{"compound": "gaseous Ga2(C8H18As)2(Et)4 in the saturated vapor over solid Ga2(C8H18As)2(Et)4 (C8H18As has SMILES CC(C)(C)[As-]C(C)(C)C)", "system": "molecular crystal, space group P2/c, 2 formula units per primitive cell, hypothetical packing copied from the In analogue", "method": "r²SCAN+rVV10//rev-vdW-DF2", "remark": "the same calculation in rev-vdW-DF2 missed its lab check on differences between like compounds; melting and decomposition are ignored", "mole fraction (at the temperature where the vapor pressure is 1 Torr)": 0.78}